First-principles data

Pt3Al (space group Pm-3m), Rh substituting for Al, 1 in 8
functional: PET-OMat-S (machine-learned potential)
substitution energy: 3.15 eV